Calculated properties

cubic Zn$_{4}$B$_{6}$O$_{12}$Se in I$\bar{4}$3m, cubic, temperature: 300 K; r2SCAN; lattice thermal conductivity in 100 nm grains 6.5 W/(m K)
MgGeAs$_{2}$ (001) on a Ge (100) substrate, lattice match 3; HSE06 (remark: this method missed its lab check); conduction offset (film less substrate) 0.26 eV
tetragonal yttrium cobalt germanide (YCo$_{4}$Ge$_{2}$) in P4$_{2}$/mnm, tetragonal; r2SCAN; spin wave stiffness 582 meV Å²; exchange stiffness 14 pJ/m
orthorhombic V-Mo-Rh-Pt compound VMoRhPt in Pmmm, orthorhombic; r2SCAN; field gradient Vzz (Rh) 0.37 ×10²¹ V/m²; field gradient's asymmetry (Rh) 0.28; field gradient Vzz (Pt) 2.65 ×10²¹ V/m²; field gradient's asymmetry (Pt) 0.00
orthorhombic scandium iron cobalt antimonide (ScFeCo$_{2}$Sb$_{2}$) in Pmn2$_{1}$, orthorhombic; r2SCAN+SOC; orbital moments (spins along a, Sc) -0.003 μB; orbital moments (spins along a, Fe) 0.066 μB; orbital moments (spins along c, Sc) -0.002 μB; orbital moments (spins along c, Fe) 0.064 μB
2H-MoSe$_{2}$, Mo self-interstitial; r2SCAN+rVV10 with HSE06 band edges; transition level above valence band (+1/0) 0.93 eV; transition level below conduction band (+1/0) 0.46 eV
hexagonal thulium cobalt boride (Tm$_{2}$Co$_{7}$B$_{3}$) in P6/mmm, hexagonal; r2SCAN; resistivity times mean free path along worst axis 31.1 ×10⁻¹⁶ Ω m²; spin polarisation of current 25 %
orthorhombic sodium yttrium cadmium fluoride (Na$_{2}$YCdF$_{8}$) in Pmmm, orthorhombic; HSE06; calculated band gap 0.11 eV
orthorhombic iron iridium boride (FeIrB) in Fdd2, orthorhombic; r2SCAN+SOC; orbital moments (spins along a, Fe) 0.074 μB; orbital moments (spins along b, Fe) 0.065 μB; orbital moments (spins along b, Ir) 0.025 μB
monoclinic Sc-Ag compound Sc$_{5}$Ag in Cm, monoclinic; r2SCAN; field gradient Vzz (Ag) -4.24 ×10²¹ V/m²; field gradient's asymmetry (Ag) 0.08
orthorhombic rhodium zinc boride (Rh$_{8}$Zn$_{5}$B$_{4}$) in Cmmm, orthorhombic; r2SCAN+SOC (remark: The undoped crystal's own electrons and holes change the coefficient by 10 μV/K or more up to 10²¹ per cm³ at 300 K, up to 10²¹ at 600 K and up to 10²¹ at 900 K, and the second set's often at heavier doping and lower temperature too. Those values hang on the overlap, and on giving electrons and holes the same relaxation time. r2SCAN can close a real gap); undoped Seebeck coefficient with scattering by density of states (300 K) 0 μV/K; undoped Seebeck coefficient with scattering by density of states (600 K) 5 μV/K; undoped Seebeck coefficient with scattering by density of states (900 K) 4 μV/K
tetragonal gallium aluminum antimonide (GaAlSb$_{2}$) in P$\bar{4}$m2, tetragonal, interstitial H atom; DD-RSH-CAM; transition level above valence band (+1/-1) 0.49 eV; transition level below conduction band (+1/-1) 0.68 eV
tetragonal PaOsPO in P4/nmm, tetragonal; r2SCAN; field gradient Vzz (Os) 2.77 ×10²¹ V/m²; field gradient's asymmetry (Os) 0.00; quadrupole coupling size (Os) 57.5 MHz; highest NQR line (Os) 28.8 MHz
NbCoPt6 in C2/m; r2SCAN+SOC; magnetic anisotropy field 28 T
monoclinic cobalt phosphide (CoP$_{2}$) in P2$_{1}$/c, monoclinic, O on the P site, 4e site (0.34, 0.63, 0.13); HSE06 (remark: further charges may be stable); transition level above valence band (+1/0) 0.22 eV; transition level below conduction band (+1/0) 0.55 eV
tetragonal Pt-Cu-Au compound PtCuAu in I4mm, tetragonal; r2SCAN; field gradient Vzz (Au) 0.73 ×10²¹ V/m²; field gradient's asymmetry (Au) 0.00; quadrupole coupling size (Au) 9.60 MHz; highest NQR line (Au) 4.80 MHz